gold dioxide in R-3m by optB88-vdW (remark: without LO-TO splitting) => top optical phonon 432 cm-1
KHgCl3 in Pm-3m, at 1 GPa by r2SCAN => volume 28.6 Å³/atom
Al1 In2 O6 Sc1 in P-6m2, cell parameters taken from ScGa2AlO6 by PBEsol (remark: doubtful) => hole mass (harmonic mean over directions) 2.312 m_e
ordered GaSe0.5S0.5 in P-3m1 by PBE+D3(BJ) => lattice constant a 3.680 Å, lattice constant c 15.66 Å, density 4.528 g/cm³, mean distance to the nearest neighbour 2.408 Å